DFT results

molecular O₂ at an interstitial site in a-In-Zn-O (In:Zn atomic ratio 5:1), at a site beside a void where it rests at charge 0 as a triplet O2 molecule, with O bonded to no metal, and O bonded to In at 2.46 Å, Fermi level at the conduction band minimum, against O2 gas
functional: HISS
remark: a learned potential made the glass; not checked against measurements, and a related check on crystals missed; without dispersion; one site in one model
ΔE_f (charge 0): 0.88 eV
ΔE_f (charge -1): -0.25 eV
ΔE_f (charge -2): -0.61 eV

gaseous Bi(NMe2)2, name: bis(dimethylamido)bismuth
functional: binary-encounter-Bethe (BEB) theory on Hartree-Fock orbitals with an ωB97M-V threshold
remark: not checked against measurements
ionization rate constant K_iz for Maxwellian electrons at T_e = 2 eV: 1.3e-15 m³/s
ionization rate constant K_iz for Maxwellian electrons at T_e = 3 eV: 7e-15 m³/s
ionization rate constant K_iz for Maxwellian electrons at T_e = 5 eV: 3.5e-14 m³/s
ionization rate constant K_iz for Maxwellian electrons at T_e = 10 eV: 1.5e-13 m³/s

monoclinic Ga₂O₃, V_Ga–V_O center, charge 0, spin 1/2, on the Ga site with 4 O at a mean 1.84 Å and the O site with 3 Ga at a mean 1.91 Å, about Cs symmetry, nucleus: O with 2 Ga at 1.96 to 1.98 Å, with the most spin
functional: HSE06 hybrid DFT
local p-channel spin population (PAW-sphere projection): 0.735 electrons

SiBr3I adsorbed on Si-terminated ZrSi2(021) (axes c < a < b)
functional: rev-vdW-DF2
ΔZPVE on adsorption: 0 eV
sum of net atomic Bader charges over the adsorbate: -0.22 e
adsorbate-induced work function change, one adsorbate per 0.92 nm²: -0.01 eV
largest harmonic frequency of the adsorbed species: 440 cm⁻¹

wurtzite Al0.67Sc0.33N with Ti on 6.25% of the cation sites and compensating vacancies on 2.08% of the cation sites, stress-free, one quasi-random Al28Sc16Ti3N48 cell, single domain
functional: r2SCAN meta-GGA
remark: not checked against measurements
piezoelectric modulus e33: 2.89 C m⁻²
piezoelectric modulus e31: -0.73 C m⁻²
piezoelectric modulus e15: -0.13 C m⁻²
effective piezoelectric stress coefficient e31,f of a clamped film: -2.94 C m⁻²

isolated slab with 4 metal-atom layers built from bulk P42/nmc ZrO₂ in the (001) orientation, indexed on a 3.6 × 3.6 × 5.2 Å cell, bare
functional: r2SCAN+rVV10
remark: not checked against measurements; the k-mesh can miss a band edge
χ (bulk CBM, two-surface average): 3.41 eV

β-Si₃N₄, C_Si, in its lowest form at each charge
functional: r2SCAN meta-GGA
remark: the supercell may bias an open shell's anisotropy; not checked against measurements
min eig(P_ij), elastic dipole tensor, q = +1, E_F − E_VBM = 0 (positive for expansion): -22.1 eV
middle eigenvalue of the elastic dipole tensor, charge state +1, E_F at the valence band maximum (positive for lattice expansion): -7.5 eV
highest elastic dipole principal value for the defect with charge +1, Fermi level at the top of the valence band (expansion positive): 5.2 eV

Ni substituting for Al at the Σ3 (112)[11̄0] symmetric tilt grain boundary in CsCl-type NiAl, 2.49 solute atoms per nm²
functional: PBEsol + Landauer transport
remark: the same calculation in r2SCAN missed its lab check on pure metals' clean boundaries; may not be converged
ΔRA relative to the clean boundary: 0.071 fΩ m²
Sharvin-corrected specific resistance: 0.352 fΩ m²
mean probability of electron backscattering at the interface: 27.0 %
Landauer G/A: 0.7669 ×10¹⁵ S/m²